Computed values

Formula, Symmetry, System, Method, Remark, ¹⁷O principal hyperfine coupling constant (smallest in magnitude) [MHz], Intermediate-magnitude principal value of the ¹⁷O hyperfine tensor [MHz], ¹⁷O HFC principal value A_ii (greatest in magnitude) [MHz], A_iso^core(¹⁷O) [MHz]
alpha-quartz SiO₂, P3₂21, "Cu-Hf pair (Cuᵢ–Hf_{Si}), charge +2, spin 1/2, about C1 symmetry, nucleus: O with 2 Si at 1.62 to 1.65 Å, 2.61 Å from the atom with the most spin", DFT-HSE06, -, -6.43, -6.53, -13.5, 1.46
θ-Al₂O₃, -, "Si substituting for Al (Si_{Al}), charge 0, spin 1/2, on the Al site with 4 O at a mean 1.77 Å, about C1 symmetry, nucleus: O with 1 Si at 1.69 Å and 2 Al at 1.88 to 1.92 Å, 1.69 Å from the atom with the most spin", DFT-HSE06, this charge is never the stable one, -108, -108, -136, 5.35
monoclinic HfO2, P21/c, "Sr on Hf's site next to a vacancy of O, charge +1, spin 1/2, on the O site with 3 Hf at a mean 2.08 Å, about C1 symmetry, nucleus: O with 3 Hf at 2.04 to 2.20 Å, 2.97 Å from the atom with the most spin", DFT-HSE06, this charge is never the stable one, 0.29, 0.60, -9.57, 2.71
HfSiO4, I41/amd, "La on Hf's site next to a vacancy of O, charge +2, spin 1/2, about C1 symmetry, nucleus: O with 1 Si at 1.64 Å and 2 Hf at 2.11 to 2.26 Å, 2.68 Å from the atom with the most spin", DFT-HSE06, the defect's images may have set the spin's place, -3.14, -3.21, -10.3, 1.71
B4 ZnO, -, "N interstitial defect (Nᵢ), charge 0, spin 1/2, about Cs symmetry, nucleus: O with 4 Zn at 1.95 to 1.99 Å, 3.75 Å from the atom with the most spin, mean of 2 alike", DFT-HSE06, -, -2.40, -2.46, -5.47, 0.64
beta-Ga₂O₃, C2/m, "vacancy-Ti pair (V_{Ga}–Ti_{Ga}), charge +1, spin 1/2, on the Ga site with 4 O at a mean 1.84 Å and the Ga site with 4 O at a mean 1.84 Å, about C2 symmetry, nucleus: O with 4 Ga at 1.88 to 2.10 Å, 2.79 Å from the atom with the most spin, mean of 2 alike", DFT-HSE06, the ground state is unsure; may be spin-contaminated, 0.90, 0.97, -11.2, 3.12
cubic Y2O3, Ia-3, "F on O's site next to N on O's site, charge +1, spin 1/2, about C1 symmetry, nucleus: O with 4 Y at 2.26 to 2.35 Å, 3.02 Å from the atom with the most spin", DFT-HSE06, -, -4.57, -4.60, -20.4, 4.30
monoclinic ZrO₂, P2₁/c, "vanadium substituting for Zr, charge -1, spin 1, about C1 symmetry, nucleus: O with 1 V at 2.02 Å and 2 Zr at 2.03 to 2.13 Å, 2.02 Å from the atom with the most spin", DFT-HSE06, -, -1.19, 1.47, 3.07, -0.19
alpha-quartz GeO₂, P3₁21, "H-F pair (Hᵢ–F_{O}), charge +1, spin 1/2, about C1 symmetry, nucleus: O with 2 Ge at 1.74 to 1.76 Å, 3.24 Å from the atom with the most spin", DFT-HSE06, this charge is never the stable one, -8.75, -8.94, -15.3, 1.34
rutile TiO₂, P4₂/mnm, "vacancy-Ga pair (V_{O}–Ga_{Ti}), charge 0, spin 1/2, about C1 symmetry, nucleus: O with 3 Ti at 1.86 to 2.02 Å, 2.02 Å from the atom with the most spin", DFT-HSE06, the defect's images may have set the spin's place, 0.55, 8.12, 10.4, -1.34
rock-salt MgO, -, "Sc-F pair (Sc_{Mg}–F_{O}), charge 0, spin 1, about Cs symmetry, nucleus: O with 5 Mg at 2.02 to 2.14 Å and 1 Sc at 2.19 Å, 2.19 Å from the atom with the most spin, mean of 2 alike", DFT-HSE06, the ground state is unsure, -20.3, -21.5, -30.2, 1.53
ordered Hf₀.₅Zr₀.₅O₂, Pc, "vacancy-Si pair (V_{O}–Si_{Hf}), polar orthorhombic phase, Hf and Zr in alternate (001) planes, charge +1, spin 1/2, on the O site with 2 Hf and 2 Zr at a mean 2.19 Å, about C1 symmetry, nucleus: O with 2 Hf at 2.14 to 2.20 Å and 2 Zr at 2.15 to 2.26 Å, 2.2 Å from the atom with the most spin", DFT-HSE06, this charge is never the stable one, -7.08, -7.44, -18.3, 1.84